DFT results

[r2SCAN meta-GGA] Mg2CdZn3O6 (Pmmm), -1.6% isotropic strain within the (001) plane: E(ε) − E(0) = 5.691 meV/atom, mean biaxial stress (tension positive) = -5.491 GPa
[EAM (force field)] Fe5Pt2Ni4Ag (Pmm2), +0.75% shear strain between [010] and [001]: E(ε) − E(0) = 0.168 meV/atom, stress in shear = 0.611 GPa
[rigid-ion Morse (force field)] SnGeSi2O8 (Pm), +1.5% biaxial (001) strain at constant perpendicular cell length: E(ε) − E(0) = 7.952 meV/atom, mean biaxial stress (tension positive) = 8.652 GPa
[EAM (force field)] Ni5CuAl6 (Cmmm), strained +1.2% in shear between [001] and [100]: E(ε) − E(0) = 0.381 meV/atom, stress in shear = 0.760 GPa
[EAM (force field)] Fe2Pt2PdNi (Cm), +3.6% strain along [100], no Poisson relaxation: E(ε) − E(0) = 12.88 meV/atom, uniaxial stress σ (positive in tension) = 8.692 GPa
[GGA-PBE] YPtBi (F-43m), -2% uniaxial strain along [111]: E(ε) − E(0) = 3.350 meV/atom, uniaxial stress σ (positive in tension) = -2.168 GPa
[PET-OMat-S (machine-learned potential)] In2AlGaO6 (Cm), +1.5% isotropic strain within the (100) plane: E(ε) − E(0) = 1.890 meV/atom, mean biaxial stress (tension positive) = 2.165 GPa
[DFT-LDA] Si-III, -1.5% isotropic strain within the (001) plane: E(ε) − E(0) = 4.920 meV/atom, mean biaxial stress (tension positive) = -3.077 GPa